Calculated properties

a single Rh adatom at an A-type step on Rh(111) with Zn in every other edge site was studied in transition-state theory on RPBE with PBEsol's prefactor (remark: the same calculation in r2SCAN+rVV10 missed its lab check on barriers; the added element's arrangement is assumed; the prefactor is assumed, and may be tenfold off; only a scale, as the barrier is under 3 kT), where its rate per path of hopping on the terrace (400 °C) equals 5e+11 s⁻¹.

Within transition-state theory on RPBE, a single Mn adatom at a close-packed step of Ni(100) (remark: the same calculation in r2SCAN+rVV10 missed its lab check on barriers) is found to have a rate per path of hopping on the terrace (25 °C) of 29000 s⁻¹, a rate per path of hopping on the terrace (100 °C) of 1.2e+06 s⁻¹, a rate per path of hopping on the terrace (250 °C) of 8.3e+07 s⁻¹ and a rate per path of hopping on the terrace (400 °C) of 8.7e+08 s⁻¹.

an isolated In adatom at the A step of stepped Os(0001) (square microfacet) was studied in transition-state theory on r2SCAN+rVV10 (remark: this method missed its lab check on barriers; only a scale, as the barrier is under 3 kT), where its rate per path of hopping on the terrace (25 °C) equals 1.1e+11 s⁻¹, its rate per path of hopping on the terrace (100 °C) equals 1.8e+11 s⁻¹, its rate per path of hopping on the terrace (250 °C) equals 3e+11 s⁻¹ and its rate per path of hopping on the terrace (400 °C) equals 4e+11 s⁻¹.

a single Hf adatom at a densely packed step edge of Pt(100) was studied in transition-state theory on PBEsol with r2SCAN+rVV10's prefactor (remark: the same calculation in r2SCAN+rVV10 missed its lab check on barriers; the adatom is metastable, as it's lower once it enters or rearranges the surface), where its rate per path of hopping on the terrace (25 °C) equals 3.5e-15 s⁻¹, its rate per path of hopping on the terrace (100 °C) equals 8.7e-10 s⁻¹, its rate per path of hopping on the terrace (250 °C) equals 0.0012 s⁻¹ and its rate per path of hopping on the terrace (400 °C) equals 3.1 s⁻¹.

one adsorbed tantalum atom at a step with a triangular microfacet (B type) on the (0001) surface of zinc was studied in transition-state theory on r2SCAN+rVV10 (remark: this method missed its lab check on barriers; the prefactor is assumed, and may be tenfold off), where its rate per path of hopping on the terrace (25 °C) equals 1.8e-06 s⁻¹, its rate per path of hopping on the terrace (100 °C) equals 0.012 s⁻¹, its rate per path of hopping on the terrace (250 °C) equals 300 s⁻¹ and its rate per path of hopping on the terrace (400 °C) equals 87000 s⁻¹.

an isolated In adatom at the A step of stepped Cu(111) (square microfacet) was studied in transition-state theory on r2SCAN+rVV10 (remark: this method missed its lab check on barriers; only a scale, as the barrier is under 3 kT), where its rate per path of hopping on the terrace (25 °C) equals 2.3e+11 s⁻¹, its rate per path of hopping on the terrace (100 °C) equals 3e+11 s⁻¹, its rate per path of hopping on the terrace (250 °C) equals 4.1e+11 s⁻¹ and its rate per path of hopping on the terrace (400 °C) equals 4.8e+11 s⁻¹.

Within transition-state theory on PBEsol with r2SCAN+rVV10's prefactor, a single Sb adatom at a close-packed step of Al(100) (remark: the same calculation in r2SCAN+rVV10 missed its lab check on barriers) is found to have a rate per path of hopping on the terrace (25 °C) of 16 s⁻¹, a rate per path of hopping on the terrace (100 °C) of 2700 s⁻¹, a rate per path of hopping on the terrace (250 °C) of 920000 s⁻¹ and a rate per path of hopping on the terrace (400 °C) of 2.3e+07 s⁻¹.

a single Ru adatom at an A step (with a square microfacet), with Ni in every third site of its edge, of Ru(0001) was studied in transition-state theory on r2SCAN+rVV10 with PBEsol's prefactor (remark: this method missed its lab check on barriers; the program warned about an electronic state; functionals disagree on its spin; the slab's magnetism may be an artefact; the added element's arrangement is assumed), where its rate per path of hopping on the terrace (25 °C) equals 150 s⁻¹, its rate per path of hopping on the terrace (100 °C) equals 19000 s⁻¹, its rate per path of hopping on the terrace (250 °C) equals 4.4e+06 s⁻¹ and its rate per path of hopping on the terrace (400 °C) equals 9.2e+07 s⁻¹.

Within transition-state theory on r2SCAN+rVV10 with PBEsol's prefactor, a single Fe adatom at a B step (with a triangular microfacet) of Hf(0001) (remark: this method missed its lab check on barriers; the adatom is metastable, as it's lower once it enters or rearranges the surface; functionals disagree on its spin; the slab's magnetism may be an artefact; only a scale, as the barrier is under 3 kT) is found to have a rate per path of hopping on the terrace (100 °C) of 6.4e+11 s⁻¹, a rate per path of hopping on the terrace (250 °C) of 1.3e+12 s⁻¹ and a rate per path of hopping on the terrace (400 °C) of 1.9e+12 s⁻¹.

an isolated titanium adatom at a B step on Ti(0001) was studied in transition-state theory on RPBE with PBEsol's prefactor (remark: the same calculation in r2SCAN+rVV10 missed its lab check on barriers; functionals disagree on its spin; only a scale, as the barrier is under 3 kT), where its rate per path of hopping on the terrace (25 °C) equals 5.6e+11 s⁻¹, its rate per path of hopping on the terrace (100 °C) equals 6.7e+11 s⁻¹, its rate per path of hopping on the terrace (250 °C) equals 8.3e+11 s⁻¹ and its rate per path of hopping on the terrace (400 °C) equals 9.3e+11 s⁻¹.